Calculated properties

* oxygen vacancy with incorporated nitrogen near the interface between amorphous SiO₂ and the amorphous InGaZnO₄ beneath it, 3.3 Å into the amorphous InGaZnO4 from interface 1: hybrid DFT (HSE06) (remark: one site in one model; one charge is only metastable; the glass itself may hold the carrier; the passivant doesn't stay bonded at the defect; includes a wider rearrangement of the stack; an unsure charge correction; this method missed its lab check) transition level above valence band of amorphous InGaZnO4 (+5/+4) 3.24 eV
* an O vacancy with 2 N in place of 2 O beside it near the interface of amorphous Al2O3 on amorphous InGaZnO4, 2.0 Å into the amorphous Al2O3 from interface 1: hybrid DFT (HSE06) (remark: one site in one model; includes a wider rearrangement of the stack; this method missed its lab check) transition level above valence band of amorphous InGaZnO4 (+3/+1) 1.69 eV
* oxygen vacancy with incorporated hydrogen near the interface between amorphous HfO₂ and the amorphous InGaZnO₄ beneath it, 0.8 Å into the amorphous InGaZnO4 from interface 1: hybrid DFT (HSE06) (remark: one site in one model; a metastable level; the glass itself may hold the carrier; the passivant doesn't stay bonded at the defect; includes a wider rearrangement of the stack; this method missed its lab check) transition level above valence band of amorphous InGaZnO4 (+2/+1) 1.66 eV